m-HfO$_{2}$(001) with 7.6 bridging OH nm⁻², after Br substitution of 1.9 OH nm⁻², 1.05 nm² cell | HSE06//r²SCAN+rVV10 | vacuum potential energy step change from the unmodified surface, relative to the deep-slab potential 0.50 eV
Cl-capped Si(100)-(2×1) dimer surface, one Cl per dimer atom, after F substitution of 3.4 Cl per square nanometre, 1.18 nm² cell | HSE06//r²SCAN+rVV10 (remark: r2SCAN+rVV10 missed its lab check on level shifts) | vacuum potential energy step change from the unmodified surface, relative to the deep-slab potential 0.24 eV
OH-covered anatase TiO$_{2}$(001) with 4.7 nm⁻² on-top OH, after one-for-one Br-for-OH exchange of 3.1 OH nm⁻², 1.28 nm² cell | RPBE//r²SCAN+rVV10 | vacuum potential energy step change from the unmodified surface, relative to the deep-slab potential 0.59 eV
initially clean wurtzite ZnO(10$\bar{1}$0) surface after adsorption of 8.9 HCl molecules per nm², 1.34 nm² cell | HSE06//r²SCAN+rVV10 (remark: a rebuilt layer, which a real surface needn't reach) | vacuum potential energy step change from the unmodified surface, relative to the deep-slab potential 1.55 eV
F/NH-terminated β-Si$_{3}$N$_{4}$(0001) surface (6.0 F and 6.0 NH per nm²) after replacement of 0.7 N atoms per nm² with 3 F each, 1.50 nm² cell | HSE06//r²SCAN+rVV10 (remark: a rebuilt layer, which a real surface needn't reach) | vacuum potential energy step change from the unmodified surface, relative to the deep-slab potential 0.22 eV
Cl-covered InP(110) at a coverage of 5.4 Cl atoms/nm², starting from the clean surface, 1.47 nm² cell | HSE06//r²SCAN+rVV10 (remark: a rebuilt layer, which a real surface needn't reach; r2SCAN+rVV10 missed its lab check on level shifts) | vacuum potential energy step change from the unmodified surface, relative to the deep-slab potential 1.59 eV
(010)-oriented β-Ga$_{2}$O$_{3}$ with a hydroxylated surface (5.8 bridging and 5.8 terminal OH per nm²), treated with HF to an adsorbed density of 0.7 nm⁻², 1.37 nm² cell | HSE06//r²SCAN+rVV10 | vacuum potential energy step change from the unmodified surface, relative to the deep-slab potential 0.24 eV
HCl-modified hydroxylated α-cristobalite SiO$_{2}$(101), starting from 4.9 single silanols per nm² and adsorbing 0.6 HCl per nm², 1.63 nm² cell | r²SCAN+rVV10 | vacuum potential energy step change from the unmodified surface, relative to the deep-slab potential -0.01 eV
4H-SiC(0001) slab with each top Si singly terminated by OH, after one-for-one replacement of OH with Cl to a coverage of 3.1 Cl/nm², 0.98 nm² cell | RPBE//r²SCAN+rVV10 (remark: on the hexagonally stacked one of this polytype's two terraces; r2SCAN+rVV10 missed its lab check on level shifts; the starting surface has a lower form) | vacuum potential energy step change from the unmodified surface, relative to the deep-slab potential 0.38 eV
hydroxylated bixbyite Y$_{2}$O$_{3}$ (111) slab, 3.1 bridging OH per nm², 2.1 OH per nm² replaced by Cl, 1.94 nm² cell | RPBE//r²SCAN+rVV10 | vacuum potential energy step change from the unmodified surface, relative to the deep-slab potential 1.25 eV
initially bare AlN(10$\bar{1}$0), after replacing 3.2 N per nm² by 3 Br each, 0.93 nm² cell | rev-vdW-DF2//r²SCAN+rVV10 (remark: a rebuilt layer, which a real surface needn't reach) | vacuum potential energy step change from the unmodified surface, relative to the deep-slab potential 0.97 eV
OH/H$_{2}$O-terminated GaN(0001) (3:1, one ligand on every top Ga) after HCl adsorption at 3.8 nm⁻², 1.05 nm² cell | r²SCAN+rVV10 (remark: a rebuilt layer, which a real surface needn't reach; the polar slab has an unscreened field; the starting surface has a lower form) | vacuum potential energy step change from the unmodified surface, relative to the deep-slab potential 1.57 eV
hydroxylated α-Al2O3(0001), with 15.3 bridging OH per nm², after replacing 0.7 OH per nm² by F, 1.37 nm² cell | RPBE//r²SCAN+rVV10 | vacuum potential energy step change from the unmodified surface, relative to the deep-slab potential 0.14 eV
initially bare Si0.5Ge0.5(100), with buckled dimers (p(2×2)), after adsorbing 6.5 HF per nm², 1.23 nm² cell | HSE06//r²SCAN+rVV10 (remark: a rebuilt layer, which a real surface needn't reach; one random arrangement of the alloy; r2SCAN+rVV10 missed its lab check on level shifts) | vacuum potential energy step change from the unmodified surface, relative to the deep-slab potential 0.65 eV
HF-adsorbed MgO(100) (surface density 0.7 HF nm⁻², no preadsorbed species), 1.41 nm² cell | HSE06//r²SCAN+rVV10 | vacuum potential energy step change from the unmodified surface, relative to the deep-slab potential 0.55 eV
initially bare amorphous InGaZnO4, after replacing 3.4 O per nm² by 2 F each, 1.16 nm² cell | rev-vdW-DF2//r²SCAN+rVV10 (remark: a rebuilt layer, which a real surface needn't reach; one patch of a glass that a learned potential made) | vacuum potential energy step change from the unmodified surface, relative to the deep-slab potential 0.81 eV
hydroxylated bixbyite In$_{2}$O$_{3}$ (111) slab, 3.4 bridging OH per nm², 3.4 OH per nm² replaced by Br, 1.78 nm² cell | rev-vdW-DF2//r²SCAN+rVV10 | vacuum potential energy step change from the unmodified surface, relative to the deep-slab potential 1.49 eV